Simulation summary

At the TASK level, a near-interface V_O at Si(001)/SiO2, interface model 3 (0.4 Å into the amorphous SiO2 from interface 1, at a site bonded to 2 Si) (remark: one site in one model; one charge is only metastable; the same calculation in HSE06 missed its lab check) shows a transition level above valence band of Si (+2/0) of -1.50 eV and a transition level above valence band of Si (+1/0) of -3.06 eV. According to HISS, an O vacancy near an interface of the Hf0.5Zr0.5O2/SiO2/Si(001) stack (0.1 Å into the amorphous Hf0.5Zr0.5O2 from interface 2, the first interface of SiO2 with Hf0.5Zr0.5O2) (remark: one site in one model; a metastable level in HSE06; the defect moves or rebonds away from this site; includes a wider rearrangement of the stack; the same calculation in HSE06 missed its lab check) has a transition level above valence band of Si (+1/0) of 1.31 eV. According to r2SCAN, a Si vacancy near the interface of Si4O5N2 on Si(001) (0.6 Å into the Si from interface 2, at a site bonded to 2 O + 2 Si) (remark: one site in one model; one charge is only metastable; includes a wider rearrangement of the stack; the carrier is trapped on other atoms nearby; the same calculation in HSE06 missed its lab check) has a transition level above valence band of Si (+1/0) of -0.80 eV. According to HISS, a silicon vacancy close to the Si(001)/HfO2 interface (3.0 Å into the Si from interface 2, the lower (001) face of Si against HfO2, at a site bonded to 4 Si) (remark: one site in one model; one charge is only metastable; the same calculation in HSE06 missed its lab check) has a transition level above valence band of Si (-1/-2) of 1.68 eV. According to HISS, H_i in the interfacial region of HfSiO4 on Si(001) (7.9 Å into the Si from interface 2, the lower (001) face of Si against HfSiO4, bonded to 2 Si at charge +1, bonded to 1 Si at charge -1) (remark: one site in one model; the same calculation in HSE06 missed its lab check) has a transition level above valence band of Si (+1/-1) of 1.07 eV. According to TASK, a silicon vacancy close to the Si(001)/Al2O3 interface (4.6 Å into the Si from interface 1, the upper (001) face of Si against Al2O3, at a site bonded to 4 Si) (remark: one site in one model; one charge is only metastable; a nearby site is lower; a lower state of another sort isn't counted; includes a wider rearrangement of the stack; not converged with the cell's size; the same calculation in HSE06 missed its lab check) has a transition level above valence band of Si (+1/0) of -0.41 eV. According to HSE06, a vacancy on the Si site with added H near the Si3N4/Si(001) interface (1.2 Å into the Si from interface 1) (remark: one site in one model; a metastable level; the passivant doesn't stay bonded at the defect; includes a wider rearrangement of the stack; its rebonding leaves an atom further out short of a bond; its depth differs with its charge; this method missed its lab check) has a transition level above valence band of Si (+1/0) of 0.27 eV. At the TASK level, a silicon vacancy close to the Si(001)/Si2N2O interface (3.5 Å into the Si from interface 1, at a site bonded to 4 Si) (remark: one site in one model; a nearby site is lower; a lower state of another sort isn't counted; a broken-symmetry spin state; the same calculation in HSE06 missed its lab check) shows a transition level above valence band of Si (0/-1) of 0.50 eV and a transition level above valence band of Si (-1/-2) of 0.91 eV.